First-principles data

Task: estimate the DFT (LDA) result for In₂AlP₃ (I4/mmm, tetragonal).
Answer: density of states within about 0.2 eV of the Fermi level 0.450 states/eV per atom

Task: estimate the DFT (r2SCAN) result for TaCu₂ (Fd-3m, cubic) (-0.8% isotropic strain within the (110) plane).
Answer: density of states within about 0.2 eV of the Fermi level 1.739 states/eV per atom, energy relative to the unstrained cell 1.253 meV/atom and mean in-plane stress, positive in tension -1.949 GPa

Q: What does AM05 give for PtCoO2 (R-3m)?
A: The density of states within about 0.2 eV of the Fermi level is 0.207 states/eV per atom and the mean Fermi velocity is 5.431 10⁵ m/s.

Task: estimate the BLYP result for Ir₃RuCu₂ (P4mm, tetragonal) (at the lattice parameters of Ir₃NiCu₂).
Answer: density of states within about 0.2 eV of the Fermi level 0.793 states/eV per atom

Q: What does DFT-PBEsol give for YAgAl (P-62m)?
A: The density of states within about 0.2 eV of the Fermi level is 0.624 states/eV per atom and the energy relative to the Imm2 structure is 12.17 meV/atom.

Task: estimate the mBEEF result for Pt₃Te₂ (R32, rhombohedral) (+0.75% isotropic strain within the (11-20) plane).
Answer: density of states within about 0.2 eV of the Fermi level 0.319 states/eV per atom

Task: estimate the DFT-PBEsol result for Pd8Ag (I4/mmm).
Answer: density of states within about 0.2 eV of the Fermi level 1.795 states/eV per atom, shear modulus (Hill average) 56.76 GPa, Young's modulus (Hill average) 155.1 GPa, elastic constant C11 289.0 GPa, elastic constant C12 117.3 GPa and elastic constant C13 172.2 GPa

Q: What does PBEsol+D3(BJ) give for ordered Mg₀.₂Hg₀.₈Se₀.₄Te₀.₆ (C2/m, monoclinic)?
A: The density of states within about 0.2 eV of the Fermi level is 0.441 states/eV per atom.

Task: estimate the AM05 result for BaLa₂Ir (R-3m, rhombohedral) (-1% isotropic strain within the (0001) plane).
Answer: density of states within about 0.2 eV of the Fermi level 0.915 states/eV per atom and mean Fermi velocity 2.939 10⁵ m/s

Q: What does DFT-PBEsol give for Mg₅Pd₄Ni (P4/mmm, tetragonal) (remark: doubtful)?
A: The density of states within about 0.2 eV of the Fermi level is 0.306 states/eV per atom.

Task: estimate the AM05 result for Co₃Al₄ (I4/mmm, tetragonal).
Answer: density of states within about 0.2 eV of the Fermi level 0.870 states/eV per atom, spin polarisation near the Fermi level -46.61 % and largest spin moment on one atom 1.162 μB

Task: estimate the DFT (r2SCAN) result for Au₂GaSb₂ (Cmc2₁, orthorhombic).
Answer: density of states within about 0.2 eV of the Fermi level 0.404 states/eV per atom, shear modulus (Hill average) 21.23 GPa, Young's modulus (Hill average) 57.59 GPa, Poisson's ratio (Hill average) 0.356, longitudinal speed of sound in a polycrystal 3.116 km/s and transverse speed of sound in a polycrystal 1.473 km/s

Task: estimate the LDA (VWN) result for Mo₂GaC MAX phase ([0001] axis strained uniaxially by -0.8%).
Answer: density of states within about 0.2 eV of the Fermi level 0.577 states/eV per atom

Task: estimate the DFT-PBEsol result for LuCoGe₃ (I4mm, tetragonal).
Answer: density of states within about 0.2 eV of the Fermi level 0.289 states/eV per atom, shear modulus (Hill average) 43.97 GPa, Young's modulus (Hill average) 116.7 GPa, elastic constant C11 182.3 GPa, elastic constant C12 73.86 GPa and elastic constant C13 79.68 GPa

Q: What does DFT (r2SCAN) give for TiNi₂Si₃ (R3m, rhombohedral) (at the lattice parameters of VNi₂Si₃)?
A: The density of states within about 0.2 eV of the Fermi level is 0.259 states/eV per atom.

Task: estimate the BLYP result for Ca₂MgPd₄Ga₃ (P-4m2, tetragonal).
Answer: density of states within about 0.2 eV of the Fermi level 0.441 states/eV per atom

Q: What does DFT (r2SCAN) give for Ni₂AuZn (I4/mmm, tetragonal) (remark: doubtful: the average over energy may be far from the value at the Fermi level itself, and can even change the other way)?
A: The density of states within about 0.2 eV of the Fermi level is 0.831 states/eV per atom.

Task: estimate the DFT-PBEsol result for ordered PtCoGe₀.₅Si₁.₅ (Pm, monoclinic).
Answer: density of states within about 0.2 eV of the Fermi level 0.230 states/eV per atom

Q: What does DFT (r2SCAN) give for RhPt₈ (I4/mmm, tetragonal) ([001] axis strained uniaxially by +0.75%)?
A: The density of states within about 0.2 eV of the Fermi level is 1.816 states/eV per atom, the energy relative to the unstrained cell is 0.445 meV/atom and the uniaxial stress, positive in tension is 1.144 GPa.

Task: estimate the optB88-vdW result for Pd₃In₂Sn₃ (R-3m, rhombohedral) (20 GPa).
Answer: density of states within about 0.2 eV of the Fermi level 0.352 states/eV per atom

Task: estimate the DFT (r2SCAN) result for Pt₂In₃ (P-3m1, trigonal).
Answer: density of states within about 0.2 eV of the Fermi level 0.224 states/eV per atom

Q: What does DFT-PBEsol give for MgSc4InC2 (P-6m2)?
A: The density of states within about 0.2 eV of the Fermi level is 0.734 states/eV per atom.

Q: What does DFT (r2SCAN) give for Sr2IrCoSi2 (P-4m2)?
A: The density of states within about 0.2 eV of the Fermi level is 0.491 states/eV per atom.

Task: estimate the DFT (r2SCAN) result for Sc₂Rh₄CdAl (P4/mmm, tetragonal).
Answer: density of states within about 0.2 eV of the Fermi level 0.309 states/eV per atom, shear modulus (Hill average) 76.34 GPa, Young's modulus (Hill average) 198.6 GPa, elastic constant C11 268.1 GPa, elastic constant C12 107.7 GPa and elastic constant C13 121.9 GPa